Computed values

SrBa2S3(10-10) surface [P-3m1, #164], film thickness 7.6 Å
functional: HSE06
surface energy γ: 0.87 J/m^2

LaMg4Ca3(110) surface [P4/mmm, #123], film thickness 8.3 Å
functional: r2SCAN
surface energy γ: 0.68 J/m^2

AlRu4Nb3(110) surface [P4/mmm, #123], film thickness 6.5 Å
functional: PET-MAD-S 1.6 (machine-learned potential)
surface energy γ: 2.30 J/m^2

TaYN2(010) surface [Pnma, #62], film thickness 6.4 Å
functional: r2SCAN
surface energy γ: 2.09 J/m^2

Sc2RhZn [Fm-3m], (110) surface, 11.5 Å film
functional: HSE06
remark: doubtful: it includes the strain energy of another functional's geometry
surface energy γ: 1.39 J/m^2

Ag3AsS4 [Pmn21], (100) surface, 11.6 Å film
functional: BLYP+D3
remark: doubtful: it includes the strain energy of another functional's geometry
surface energy γ: 0.72 J/m^2

ordered In0.5Al0.5S(100) surface [C2, #5], film thickness 15.0 Å
functional: PBEsol
surface energy γ: 0.12 J/m^2

SnGeBi2Se5(010) surface [Cm, #8], film thickness 11.6 Å
functional: HISS+SOC
remark: doubtful: it includes the strain energy of another functional's geometry
surface energy γ: 0.06 J/m^2

Cr5Al [P4/mmm], (101) surface, 8.2 Å film
functional: r2SCAN
remark: doubtful
surface energy γ: 2.40 J/m^2

ZrMgSb(001) surface [I4/mmm, #139], film thickness 7.4 Å
functional: PBEsol
surface energy γ: 0.61 J/m^2

Ni3Ba(11-20) surface [R-3m, #166], film thickness 8.1 Å
functional: SevenNet-l3i5 (machine-learned potential)
surface energy γ: 0.86 J/m^2

Ag5Zr(110) surface [P4/mmm, #123], film thickness 4.1 Å
functional: r2SCAN+SOC
remark: doubtful: it includes the strain energy of another functional's geometry
surface energy γ: 1.20 J/m^2

AlMoHf6(100) surface [I4/mmm, #139], film thickness 11.3 Å
functional: r2SCAN
surface energy γ: 1.87 J/m^2

TlCuTiTe3 [P21/m], (010) surface, 7.8 Å film
functional: PBEsol
surface energy γ: 0.40 J/m^2

In3Au2IrY3(10-10) surface [P-62m, #189], film thickness 6.6 Å
functional: SevenNet-0 (machine-learned potential)
surface energy γ: 0.84 J/m^2

BaS3(100) surface [Aea2, #41], film thickness 10.3 Å
functional: LDA
remark: doubtful: it includes the strain energy of another functional's geometry
surface energy γ: 0.36 J/m^2